Calculated properties

KPbF3 (potassium lead fluoride) in Pmmn by rev-vdW-DF2 (remark: doubtful) → electron effective mass 0.82 electron masses